Computed values

Q: What does DFT-r2SCAN give for the Sc-Pd-Ga compound Sc5Pd2Ga5 [Immm]?
A: The interband ε2 averaged over 800–2500 nm is 32.

Task: estimate the DFT-r2SCAN result for Sc2HfNi4Si4 [Immm].
Answer: elastic constant C44 103 GPa, elastic constant C55 108 GPa and elastic constant C66 120 GPa

Task: estimate the r2SCAN+rVV10 result for K2GeTe3 [P-1].
Answer: V/N 37 Å^3/atom

Q: What does r2SCAN+rVV10 give for C2H10CeCl3O3 [P-1]?
A: The calculated minimum direct energy gap is 1.00 eV.

Task: estimate the DFT-r2SCAN result for the Fe-Pd-Au compound FePd4Au3 [P4/mmm].
Answer: interband imaginary permittivity ε″ at 0.5 eV 38, interband imaginary permittivity ε″ at 0.75 eV 51, interband imaginary permittivity ε″ at 1 eV 56, interband imaginary permittivity ε″ at 1.25 eV 46, interband imaginary permittivity ε″ at 1.5 eV 32 and interband imaginary permittivity ε″ at 2 eV 21

Task: estimate the DFT-r2SCAN result for the Sc-Au-Zn compound Sc6Au5Zn [Cmmm].
Answer: DOS at EF with SOC 0.56 per eV per atom

Task: estimate the DFT-r2SCAN result for the scandium gold silicide Sc3Au4Si4 [Immm].
Answer: resistivity × MFP, worst axis 68.8 ×10⁻¹⁶ Ω m²

Task: estimate the r2SCAN+rVV10 shifted to the HSE06 gap result for the rubidium magnesium bismuth arsenide RbMg4Bi2As [P4/mmm].
Answer: calculated onset energy in excess of the band gap Eg 0.22 eV, lowest photon energy with direct absorption coefficient α_dir ≥ 10 μm⁻¹ 2.46 eV, direct optical absorption coefficient α at λ = 589 nm 5.7 per μm and η_max of an ideal 0.5 μm thick solar cell (direct transitions only) 23.8 %

Task: estimate the r2SCAN+U result for Ni5GeO4(BO3)2 [Pmc2_1].
Answer: nearest-neighbour bond length d(B–O) 1.35 angstrom, nearest-neighbour bond length d(Ni–O) 1.87 angstrom and nearest-neighbour bond length d(Ge–O) 1.91 angstrom

Task: estimate the r2SCAN+rVV10 result for the cesium yttrium zirconium sulfide Cs2Y2ZrS6 [C2/m].
Answer: electric field gradient Vzz at Zr -0.60 ×10²¹ V/m², η of the EFG at Zr 0.91, unsigned quadrupole coupling constant (QCC) of Zr 2.56 MHz and highest nuclear quadrupole resonance frequency of zirconium 0.687 MHz

Q: What does r2SCAN+rVV10 give for altaite (PbTe)?
A: The average QTAIM charge of Pb is 0.77 e and the average QTAIM charge of Te is -0.77 e.

Q: What does DFT-r2SCAN give for the Sr-Ir-Ga compound Sr4Ir2Ga3 [C2/m]?
A: The resistivity × MFP, worst axis is 42.4 ×10⁻¹⁶ Ω m².

Task: estimate the r2SCAN+rVV10 result for KYGe2Br8 [P-1].
Answer: DOS effective mass md* of the conduction band 3.5 m₀, NC (300 K) 1.6e+20 per cm³, energy difference between the first and second conduction bands 0.06 eV, effective mass (holes) 1.6 m₀, hole DOS effective mass 2.5 m₀ and effective density of states at the valence band edge at 300 K 9.8e+19 per cm³

Task: estimate the DFT-r2SCAN result for the Ba-Zn-Ga compound BaZn5Ga7 [Imm2].
Answer: bandwidth of hyperbolic dispersion 0.00 eV and interband ε2 averaged over 800–2500 nm 92

Q: What does r2SCAN+rVV10 give for ordered La3IrSe1.5S0.5 [C2/m]?
A: The λ at the reflectance dip is 670 nm and the reflectance at the dip is 19 %.

Task: estimate the r2SCAN+rVV10 result for the cesium neptunium selenide CsNpSe2 [P6_3/mmc].
Answer: mh* (ab plane) 0.97 m₀ and c-axis hole effective mass 4.4 m₀